Simulation summary

compound; symmetry; system; functional; four-phonon scattering fraction for heat-carrying phonons at 300 K (BTE, PBEsol) [%]; Λ50 (PBEsol phonon BTE, 300 K) [nm]
tetragonal Hg₄TeSe₂S; No. 121; temperature: 300; PBEsol; 51.7; 25.9
cubic Ba₃Ta₄O₁₂ (barium tantalum oxide); No. 229; temperature: 300; PBEsol; 3.8; 31.2
orthorhombic Y₂GaS (yttrium gallium sulfide); No. 63; temperature: 300; PBEsol; 12.7; 40.3